Calculated properties

Within DFT (LDA), Zr substituting for Ti (Zr_Ti) in β-Cl3Ti (16.7% Zr doping) (remark: doubtful: the k-mesh, or the interpolation on it, may be too coarse) is found to have a spin polarization around the Fermi energy of 18.13 %, a net μ_spin per cell of 0.619 Bohr magnetons and a maximum atom-resolved spin moment of 0.133 Bohr magnetons.
W2CoIr3 (space group R-3m) was studied in rVV10 (remark: not the ground state; doubtful: the result may owe much to the strain of another method's geometry), where its spin polarization around the Fermi energy equals -14.75 % and its maximum atom-resolved spin moment equals 0.811 Bohr magnetons.
Within DFT-PBEsol, a (111) film of Ni3Fe (about 10 Å thick, with Pt for the outermost Ni) (remark: doubtful) is found to have a spin polarization around the Fermi energy of -52.26 %.
The (110) face of tetragonal CoFeNi2 (space group P4mm) (3.5 Å thin film) was studied in DFT-PBEsol, where its spin polarization around the Fermi energy equals -69.68 % and its maximum atom-resolved spin moment equals 2.889 Bohr magnetons.